First-principles data

LDA run on BiTaO2Se2, isolated sheet (remark: doubtful) finished: work function = 5.83 eV
PBE run on MnZnGe (space group No. 11) finished: net magnetic moment = 0.00 μB/atom